Computed values

## orthorhombic intermetallic Ba₂PtAg (space group No. 38)
r2SCAN meta-GGA results
mean atoms-in-molecules (AIM) basin volume for Ba: 30.0 Å^3
mean atoms-in-molecules (AIM) basin volume for Pt: 37.0 Å^3
mean atoms-in-molecules (AIM) basin volume for Ag: 32.5 Å^3

## orthorhombic intermetallic Mg₆Ni₂Sn (space group No. 71)
r2SCAN meta-GGA results
mean atoms-in-molecules (AIM) basin volume for Mg: 8.1 Å^3
mean atoms-in-molecules (AIM) basin volume for Ni: 37.0 Å^3
mean atoms-in-molecules (AIM) basin volume for Sn: 49.0 Å^3